Calculated properties

amorphous InGaZnO4 with 6.9 OH per nm², N atom (bonded to 2 C and Hf; N-C 1.45 Å, N-Hf 2.08 Å) of intact adsorbed Hf(NEtMe)4, coverage 0.43 per nm² by r2SCAN ΔSCF on r2SCAN+rVV10 geometries (remark: its lab check passed, but had no case like this; one small patch, and a learned potential made the glass; the surface is metastable, as it has a lower form; at best metastable, as a reacted form is lower) → N 1s binding energy (referenced to the vacuum level of the adsorbate-free surface, calibrated to one measured line) 402.21 eV
gaseous P(SH)2, name: bis(sulfanyl)phosphorus by binary-encounter-Bethe (BEB) theory on G0W0 levels//ωB97X-D3(BJ) (remark: not checked against measurements) → electron-impact ionization rate constant (Maxwellian EEDF, T_e = 2 eV) 7.1e-16 m³/s, electron-impact ionization rate constant (Maxwellian EEDF, T_e = 3 eV) 4.6e-15 m³/s, electron-impact ionization rate constant (Maxwellian EEDF, T_e = 5 eV) 2.4e-14 m³/s, electron-impact ionization rate constant (Maxwellian EEDF, T_e = 10 eV) 1.1e-13 m³/s
amorphous In-Ga-Zn oxide (In:Ga:Zn = 2:1:3), O atom (bonded to 2 In and 2 Zn; 3.53 Å from the defect) at an O vacancy holding two H (charge +2; as one H on metal and a hydroxyl; the missing O was bonded to 3 In and 1 Zn; nearest metals In at 2.1 Å, In at 2.1 Å, Zn at 2.5 Å, In at 2.6 Å and Zn at 3.2 Å) by r²SCAN (remark: such values missed their lab check; a learned potential made the glass) → C_Q(¹⁷O) 3.46 MHz, electric field gradient asymmetry parameter 0.24
adsorbed Ta(CH3)3Cl2 reacting with adsorbed Al to give adsorbed Ta(CH3)3Cl plus adsorbed AlCl on the Al-terminated (110) surface of Al3Ta precovered with 17.2 Al per nm², simulation cell of 1.4 nm² in the surface plane by RPBE//rev-vdW-DF2 (remark: a lower path, on which other bonds change too, may exist) → activation energy relative to the separately adsorbed reactants 0.98 eV